Simulation summary

## amorphous In-Zn oxide (In:Zn = 1:5), Zn atom (bonded to 4 O; 3.60 Å from the defect) at interstitial H (charge -1; as H on metal; nearest metals Zn at 1.7 Å, Zn at 1.7 Å, Zn at 2.6 Å, In at 2.6 Å and In at 3.3 Å)
r2SCAN results
remark: such values missed their lab check; a learned potential made the glass; usually not the lowest form at this charge; the sign means little, as η is near 1
quadrupole coupling C_Q of ⁶⁷Zn: -14.8 MHz
field-gradient asymmetry η: 0.98

## amorphous GaZnO_x (Ga/Zn = 1/2), Zn atom (bonded to 4 O; 2.52 Å from the defect) at interstitial H (charge -1; as a hydroxyl; nearest metals Ga at 2.4 Å, Zn at 2.5 Å, Zn at 2.5 Å, Zn at 2.7 Å and Zn at 2.7 Å)
LAK on r²SCAN geometries results
remark: such values missed their lab check; a learned potential made the glass; metals trap two of the electrons, and in HSE06 such forms are almost never as stable as charge +1; includes a lasting rearrangement of the glass; the sign means little, as η is near 1
quadrupole coupling C_Q of ⁶⁷Zn: -23.9 MHz

## amorphous multicomponent oxide with In, Ga and Zn cations in a mole ratio of 3:1:2, Zn atom (bonded to 4 O; 3.57 Å from the defect) at an O vacancy holding one H (charge -1; as H on metal; the missing O was bonded to 1 In and 2 Zn; nearest metals Zn at 1.8 Å, In at 1.9 Å, Zn at 1.9 Å, In at 3.1 Å and Ga at 3.5 Å)
r2SCAN results
remark: such values missed their lab check; a learned potential made the glass; it may ionize in a larger cell; metals trap two of the electrons, and in HSE06 such forms are almost never as stable as charge +1
quadrupole coupling C_Q of ⁶⁷Zn: -28.3 MHz
field-gradient asymmetry η: 0.59

## amorphous InZnO_x (In/Zn = 2/1), Zn atom (bonded to 5 O at 1.99 to 2.27 Å), sample 4, generated by quenching, no defect introduced
r²SCAN with semicore states results
remark: such values missed their lab check; a learned potential made the glass
quadrupole coupling C_Q of ⁶⁷Zn: 14.4 MHz

## amorphous multicomponent oxide with In, Ga and Zn cations in a mole ratio of 5:1:6, Zn atom (bonded to 4 O at 1.89 to 2.14 Å), sample 6, generated by quenching, no defect introduced
r²SCAN with semicore states results
remark: such values missed their lab check; a learned potential made the glass
quadrupole coupling C_Q of ⁶⁷Zn: -27.2 MHz

## amorphous multicomponent oxide with In, Ga and Zn cations in a mole ratio of 2:3:1, Zn atom (bonded to 5 O; 3.81 Å from the defect) at interstitial H (charge -1; as H on metal; nearest metals Zn at 1.6 Å, Zn at 1.8 Å, In at 2.6 Å, Ga at 3.1 Å and Ga at 3.4 Å)
r2SCAN results
remark: such values missed their lab check; a learned potential made the glass; usually not the lowest form at this charge; includes a lasting rearrangement of the glass
quadrupole coupling C_Q of ⁶⁷Zn: -15.9 MHz
field-gradient asymmetry η: 0.87

## amorphous multicomponent oxide with In, Ga and Zn cations in a mole ratio of 3:1:1, Zn atom (bonded to 6 O at 2.00 to 2.39 Å), sample 8, generated by quenching, no defect introduced
LAK on r²SCAN geometries results
remark: such values missed their lab check; a learned potential made the glass
quadrupole coupling C_Q of ⁶⁷Zn: -17.6 MHz

## amorphous Ga-Zn oxide (Ga:Zn = 1:5), Zn atom (bonded to 4 O at 1.97 to 2.15 Å), defect-free, quenched sample 5
r²SCAN with semicore states results
remark: such values missed their lab check; a learned potential made the glass
quadrupole coupling C_Q of ⁶⁷Zn: 30.3 MHz

## amorphous multicomponent oxide with In, Ga and Zn cations in a mole ratio of 1:3:2, Zn atom (bonded to 4 O at 1.93 to 2.00 Å), sample 6, generated by quenching, no defect introduced
r²SCAN with semicore states results
remark: such values missed their lab check; a learned potential made the glass
quadrupole coupling C_Q of ⁶⁷Zn: 21.8 MHz

## amorphous multicomponent oxide with In, Ga and Zn cations in a mole ratio of 2:1:2, Zn atom (bonded to 4 O and 1 H; to 4 O without the defect; 1.83 Å from the defect) at interstitial H (charge -1; as H on metal; nearest metals Zn at 1.7 Å, Zn at 1.8 Å, In at 3.0 Å, Ga at 3.0 Å and In at 3.2 Å)
HSE06 on r²SCAN geometries results
remark: such values missed their lab check; a learned potential made the glass; usually not the lowest form at this charge
quadrupole coupling C_Q of ⁶⁷Zn: -19.6 MHz

## amorphous GaZnO_x (Ga/Zn = 1/1), Zn atom (bonded to 4 O; 3.95 Å from the defect) at interstitial H (charge -1; as H on metal; nearest metals Zn at 1.7 Å, Zn at 1.8 Å, Zn at 2.3 Å, Zn at 2.4 Å and Zn at 2.7 Å)
r2SCAN results
remark: such values missed their lab check; a learned potential made the glass; usually not the lowest form at this charge; includes a lasting rearrangement of the glass
quadrupole coupling C_Q of ⁶⁷Zn: 21.9 MHz
field-gradient asymmetry η: 0.04

## amorphous InZnO_x (In/Zn = 1/2), Zn atom (bonded to 5 O; to 4 O without the defect; 3.07 Å from the defect) at an O vacancy holding one H (charge +1; as H on metal; the missing O was bonded to 1 In and 3 Zn; nearest metals Zn at 1.7 Å, Zn at 2.0 Å, Zn at 2.3 Å, In at 2.8 Å and In at 3.1 Å)
r2SCAN results
remark: such values missed their lab check; a learned potential made the glass; includes a lasting rearrangement of the glass
quadrupole coupling C_Q of ⁶⁷Zn: 15.4 MHz
field-gradient asymmetry η: 0.84